DFT results

formula  space group  theory  remark  mean first-shell distance at the Sn site [angstrom]
Sn2STe  Pm  DFT-PBE  -  2.691
ordered Sn0.75Ge0.25O2  No. 121  DFT-PBE  doubtful: the result may have an error that comes from the set-up or the analysis  2.127